- amorphous InGaZnO4 (cooled at 270 K/ps), In atom (neighbours O at 2.06, 2.11, 2.11, 2.17 and 2.20 Å; H at 2.06 Å; nearest metal Zn at 3.17 Å; 2.06 Å from the defect) at interstitial H (charge 0; as H on metal; nearest metals Zn at 1.7 Å, In at 2.1 Å, Ga at 2.7 Å, Zn at 2.8 Å and Ga at 3.0 Å): r2SCAN meta-GGA (remark: a learned potential made the glass; the structure isn't a minimum in HSE06; this method's Ga and In couplings were 30 to 70% too small in two measured radicals; the isotropic part lacks core polarization; this form is never the stable one in HSE06) isotropic ¹¹⁵In hyperfine coupling -234 MHz, principal ¹¹⁵In hyperfine value (smallest in size) -209 MHz, principal ¹¹⁵In hyperfine value (middle in size) -243 MHz, principal ¹¹⁵In hyperfine value (largest in size) -250 MHz
- indium zinc oxide (amorphous, 5 In per 1 Zn), In atom (neighbours O at 2.08, 2.12, 2.19, 2.19, 2.22 and 2.29 Å; nearest metal In at 3.01 Å; 4.08 Å from the defect) at interstitial H (charge 0; as H on metal; nearest metals In at 2.0 Å, In at 2.1 Å, Zn at 3.1 Å, In at 3.2 Å and In at 3.5 Å): HSE06 on r²SCAN geometries (remark: a learned potential made the glass; the structure isn't a minimum in HSE06; this method's Ga and In couplings were 30 to 70% too small in two measured radicals; the isotropic part lacks core polarization; this form is never the stable one in HSE06) isotropic ¹¹⁵In hyperfine coupling -66.0 MHz, principal ¹¹⁵In hyperfine value (smallest in size) -55.7 MHz, principal ¹¹⁵In hyperfine value (middle in size) -70.5 MHz, principal ¹¹⁵In hyperfine value (largest in size) -71.9 MHz
- indium zinc oxide (amorphous, 1 In per 1 Zn), In atom (neighbours O at 2.03, 2.12, 2.12, 2.35, 2.38 and 2.54 Å; nearest metal Zn at 3.15 Å; 4.85 Å from the defect) at an O vacancy (charge +1; the missing O was bonded to 4 In; nearest metals In at 1.9 Å, In at 2.2 Å, In at 2.7 Å, In at 2.7 Å and Zn at 3.1 Å): LAK on r²SCAN geometries (remark: not checked against measurements; a learned potential made the glass; it may ionize in a larger cell; the isotropic part lacks core polarization; this form is never the stable one in HSE06) isotropic ¹¹⁵In hyperfine coupling 62.5 MHz, principal ¹¹⁵In hyperfine value (smallest in size) 61.4 MHz, principal ¹¹⁵In hyperfine value (middle in size) 61.5 MHz, principal ¹¹⁵In hyperfine value (largest in size) 64.5 MHz
- In-Ga-Zn oxide (amorphous, 3:1:2 metal atomic ratio), In atom (neighbours O at 2.09, 2.09, 2.10 and 2.19 Å; nearest metal In at 2.98 Å; 2.17 Å from the defect) at an O vacancy (charge +1; the missing O was bonded to 3 In and 1 Ga; nearest metals In at 2.0 Å, In at 2.2 Å, In at 2.3 Å, Ga at 2.9 Å and Zn at 3.2 Å): r2SCAN meta-GGA (remark: not checked against measurements; a learned potential made the glass; this method's Ga and In couplings were 30 to 70% too small in two measured radicals; the isotropic part lacks core polarization; this form is never the stable one in HSE06) isotropic ¹¹⁵In hyperfine coupling 962 MHz, principal ¹¹⁵In hyperfine value (smallest in size) 905 MHz, principal ¹¹⁵In hyperfine value (middle in size) 910 MHz, principal ¹¹⁵In hyperfine value (largest in size) 1071 MHz
- In-Ga-Zn oxide (amorphous, 1:1:2 metal atomic ratio), metal with the most spin at an O vacancy (charge +1): HSE06 on r²SCAN geometries (remark: not checked against measurements; a learned potential made the glass; this method's Ga and In couplings were 30 to 70% too small in two measured radicals; the isotropic part lacks core polarization; such forms are almost never the stable ones; some sites may ionize in a larger cell) isotropic ¹¹⁵In hyperfine coupling (mean over 15 sites where that is In) 3374 MHz, isotropic ¹¹⁵In hyperfine coupling (lowest of 15 sites where that is In) 1399 MHz, isotropic ¹¹⁵In hyperfine coupling (highest of 15 sites where that is In) 5428 MHz, scatter (1σ) of the isotropic ¹¹⁵In hyperfine coupling (over 15 sites where that is In) 1241 MHz, isotropic ¹¹⁵In hyperfine coupling (mean over the 9 sites where it's bonded to 4 O) 3510 MHz, isotropic ¹¹⁵In hyperfine coupling (mean over the 3 sites where it's bonded to 5 O) 1945 MHz
- In-Ga-Zn oxide (amorphous, 1:3:2 metal atomic ratio), In atom (neighbours O at 2.12, 2.13, 2.14 and 2.16 Å; nearest metal Zn at 2.77 Å; 2.59 Å from the defect) at an O vacancy holding one H (charge 0; as H on metal; the missing O was bonded to 1 In, 1 Ga and 2 Zn; nearest metals Ga at 1.6 Å, Zn at 1.9 Å, In at 2.6 Å, Zn at 2.6 Å and Zn at 3.6 Å): HSE06 on r²SCAN geometries (remark: not checked against measurements; a learned potential made the glass; it may ionize in a larger cell; this method's Ga and In couplings were 30 to 70% too small in two measured radicals; the isotropic part lacks core polarization; this form is never the stable one in HSE06) isotropic ¹¹⁵In hyperfine coupling 2139 MHz, principal ¹¹⁵In hyperfine value (smallest in size) 2073 MHz, principal ¹¹⁵In hyperfine value (middle in size) 2078 MHz, principal ¹¹⁵In hyperfine value (largest in size) 2266 MHz
- In-Ga-Zn oxide (amorphous, 4:2:3 metal atomic ratio), In atom (neighbours O at 2.08, 2.13, 2.15, 2.24 and 2.26 Å; nearest metal Zn at 3.05 Å; 5.62 Å from the defect) at an O vacancy (charge +1; the missing O was bonded to 2 In and 2 Zn; nearest metals In at 2.0 Å, Zn at 2.2 Å, Zn at 2.6 Å, In at 3.2 Å and In at 3.5 Å): LAK on r²SCAN geometries (remark: not checked against measurements; a learned potential made the glass; it may ionize in a larger cell; the isotropic part lacks core polarization; this form is never the stable one in HSE06) isotropic ¹¹⁵In hyperfine coupling 320 MHz, principal ¹¹⁵In hyperfine value (smallest in size) 307 MHz, principal ¹¹⁵In hyperfine value (middle in size) 309 MHz, principal ¹¹⁵In hyperfine value (largest in size) 343 MHz
- indium zinc oxide (amorphous, 1 In per 2 Zn), In atom (neighbours O at 2.06, 2.07, 2.08 and 2.09 Å; H at 1.96 Å; nearest metal Zn at 2.85 Å; 1.96 Å from the defect) at interstitial H (charge 0; as H on metal; nearest metals Zn at 1.7 Å, In at 2.0 Å, Zn at 2.3 Å, In at 2.8 Å and In at 2.9 Å): r2SCAN meta-GGA (remark: a learned potential made the glass; the structure isn't a minimum in HSE06; this method's Ga and In couplings were 30 to 70% too small in two measured radicals; the isotropic part lacks core polarization; this form is never the stable one in HSE06) isotropic ¹¹⁵In hyperfine coupling -207 MHz, principal ¹¹⁵In hyperfine value (smallest in size) -177 MHz, principal ¹¹⁵In hyperfine value (middle in size) -215 MHz, principal ¹¹⁵In hyperfine value (largest in size) -229 MHz
- indium zinc oxide (amorphous, 1 In per 3 Zn), In atom (neighbours O at 2.12, 2.13, 2.21, 2.24 and 2.25 Å; nearest metal Zn at 2.90 Å; 4.15 Å from the defect) at an O vacancy (charge +1; the missing O was bonded to 1 In and 3 Zn; nearest metals Zn at 1.8 Å, Zn at 2.0 Å, Zn at 2.4 Å, In at 2.6 Å and Zn at 3.1 Å): r2SCAN meta-GGA (remark: not checked against measurements; a learned potential made the glass; it may ionize in a larger cell; this method's Ga and In couplings were 30 to 70% too small in two measured radicals; the isotropic part lacks core polarization; this form is never the stable one in HSE06) isotropic ¹¹⁵In hyperfine coupling 91.0 MHz, principal ¹¹⁵In hyperfine value (smallest in size) 89.8 MHz, principal ¹¹⁵In hyperfine value (middle in size) 89.9 MHz, principal ¹¹⁵In hyperfine value (largest in size) 93.1 MHz
- In-Ga-Zn oxide (amorphous, 4:1:1 metal atomic ratio), In atom (neighbours O at 2.10, 2.12 and 2.17 Å; nearest metal Zn at 2.98 Å; 1.53 Å from the defect) with the most spin in its sphere at an O vacancy (charge +1; the missing O was bonded to 2 In and 1 Ga; nearest metals In at 1.5 Å, Ga at 2.6 Å, In at 2.7 Å, Zn at 3.2 Å and In at 4.7 Å): LAK on r²SCAN geometries (remark: not checked against measurements; a learned potential made the glass; the isotropic part lacks core polarization; this form is never the stable one in HSE06) isotropic ¹¹⁵In hyperfine coupling 6452 MHz, principal ¹¹⁵In hyperfine value (smallest in size) 6341 MHz, principal ¹¹⁵In hyperfine value (middle in size) 6343 MHz, principal ¹¹⁵In hyperfine value (largest in size) 6672 MHz
- amorphous In-Ga-Zn oxide (In:Ga:Zn = 1:3:6), In atom (neighbours O at 2.09, 2.13, 2.14, 2.23 and 2.26 Å; nearest metal Zn at 3.26 Å; 2.48 Å from the defect) at an O vacancy (charge +1; the missing O was bonded to 1 In, 2 Ga and 1 Zn; nearest metals Ga at 1.7 Å, Zn at 1.9 Å, In at 2.5 Å, Ga at 2.7 Å and Ga at 3.0 Å): HSE06 on r²SCAN geometries (remark: not checked against measurements; a learned potential made the glass; it may ionize in a larger cell; this method's Ga and In couplings were 30 to 70% too small in two measured radicals; the isotropic part lacks core polarization; this form is never the stable one in HSE06) isotropic ¹¹⁵In hyperfine coupling 543 MHz, principal ¹¹⁵In hyperfine value (smallest in size) 537 MHz, principal ¹¹⁵In hyperfine value (middle in size) 540 MHz, principal ¹¹⁵In hyperfine value (largest in size) 553 MHz
- In-Ga-Zn oxide (amorphous, 2:3:1 metal atomic ratio), In atom (neighbours O at 2.06, 2.10, 2.20, 2.20, 2.45 and 2.48 Å; nearest metal Ga at 3.01 Å; 5.13 Å from the defect) at an O vacancy (charge +1; the missing O was bonded to 1 In and 2 Ga; nearest metals Ga at 1.8 Å, In at 2.3 Å, Ga at 2.6 Å, Ga at 3.4 Å and Ga at 3.8 Å): LAK on r²SCAN geometries (remark: not checked against measurements; a learned potential made the glass; the isotropic part lacks core polarization; this form is never the stable one in HSE06) isotropic ¹¹⁵In hyperfine coupling 59.0 MHz, principal ¹¹⁵In hyperfine value (smallest in size) 56.8 MHz, principal ¹¹⁵In hyperfine value (middle in size) 57.1 MHz, principal ¹¹⁵In hyperfine value (largest in size) 63.1 MHz
- indium gallium oxide (amorphous, 1 In per 2 Ga), metal with the most spin at an O vacancy holding one H (charge 0; with one electron trapped on metals): r2SCAN meta-GGA (remark: not checked against measurements; a learned potential made the glass; this method's Ga and In couplings were 30 to 70% too small in two measured radicals; the isotropic part lacks core polarization; such forms are almost never the stable ones) isotropic ¹¹⁵In hyperfine coupling (mean over 4 sites where that is In) 6439 MHz, isotropic ¹¹⁵In hyperfine coupling (lowest of 4 sites where that is In) 2530 MHz, isotropic ¹¹⁵In hyperfine coupling (highest of 4 sites where that is In) 8751 MHz, scatter (1σ) of the isotropic ¹¹⁵In hyperfine coupling (over 4 sites where that is In) 2718 MHz
- indium zinc oxide (amorphous, 2 In per 1 Zn), In atom (neighbours O at 2.06, 2.09, 2.15, 2.15 and 2.30 Å; nearest metal In at 3.38 Å; 4.75 Å from the defect) at an O vacancy (charge +1; the missing O was bonded to 3 In; nearest metals In at 1.5 Å, In at 1.9 Å, In at 3.4 Å, Zn at 3.5 Å and In at 3.5 Å): r2SCAN meta-GGA (remark: not checked against measurements; a learned potential made the glass; it may ionize in a larger cell; this method's Ga and In couplings were 30 to 70% too small in two measured radicals; the isotropic part lacks core polarization; this form is never the stable one in HSE06) isotropic ¹¹⁵In hyperfine coupling 166 MHz, principal ¹¹⁵In hyperfine value (smallest in size) 163 MHz, principal ¹¹⁵In hyperfine value (middle in size) 163 MHz, principal ¹¹⁵In hyperfine value (largest in size) 171 MHz
- indium gallium oxide (amorphous, 1 In per 1 Ga), In atom (neighbours O at 2.05, 2.09, 2.13, 2.18 and 2.20 Å; nearest metal In at 3.35 Å; 4.28 Å from the defect) at an O vacancy (charge +1; the missing O was bonded to 3 Ga; nearest metals Ga at 2.0 Å, Ga at 2.0 Å, Ga at 2.4 Å, In at 3.4 Å and Ga at 3.7 Å): LAK on r²SCAN geometries (remark: not checked against measurements; a learned potential made the glass; it may ionize in a larger cell; the isotropic part lacks core polarization; this form is never the stable one in HSE06) isotropic ¹¹⁵In hyperfine coupling 52.6 MHz, principal ¹¹⁵In hyperfine value (smallest in size) 52.0 MHz, principal ¹¹⁵In hyperfine value (middle in size) 52.1 MHz, principal ¹¹⁵In hyperfine value (largest in size) 53.6 MHz
- amorphous In-Ga-Zn oxide (In:Ga:Zn = 3:2:1), In atom (neighbours O at 2.05, 2.10, 2.11, 2.18 and 2.38 Å; nearest metal In at 3.10 Å; 3.86 Å from the defect) at an O vacancy (charge +1; the missing O was bonded to 2 In and 1 Ga; nearest metals In at 1.8 Å, In at 2.1 Å, Ga at 2.3 Å, In at 3.0 Å and Ga at 3.4 Å): r2SCAN meta-GGA (remark: not checked against measurements; a learned potential made the glass; it may ionize in a larger cell; this method's Ga and In couplings were 30 to 70% too small in two measured radicals; the isotropic part lacks core polarization; this form is never the stable one in HSE06) isotropic ¹¹⁵In hyperfine coupling 70.3 MHz, principal ¹¹⁵In hyperfine value (smallest in size) 69.4 MHz, principal ¹¹⁵In hyperfine value (middle in size) 69.6 MHz, principal ¹¹⁵In hyperfine value (largest in size) 71.8 MHz